Task: estimate the PBEsol result for SiC: 4H-SiC with 2 C added, structure 9e2497.
Answer: energy from the start 0.25 eV

Q: What does PBEsol give for Si: silicon with 2 P added and 3 Si removed, in charge state +1, structure 023dbc?
A: The energy from the start is -0.86 eV.

Task: estimate the PBEsol result for HfO2: monoclinic HfO2 with 2 N and 1 Si added, and 1 Hf and 1 O removed, structure c76110.
Answer: energy from the start -0.30 eV

Task: estimate the PBEsol result for Al2O3: the α-Al2O3(0001) surface with 2 F, 2 O and 2 H added, structure 7d326b.
Answer: energy from the start -0.87 eV

Q: What does PBEsol give for AlN: AlN with 5 N added, in charge state +2, structure b4b699?
A: The energy from the start is -0.97 eV.

Task: estimate the PBEsol result for GaN: GaN with 1 Mg, 2 O and 1 H added, and 1 N removed, in charge state −2, structure bc24a8.
Answer: energy from the start -1.78 eV

Q: What does PBEsol give for SiO2: α-quartz with 1 N and 2 Si added, and 1 O removed, in charge state −1, structure 263fb5?
A: The energy from the start is -1.58 eV.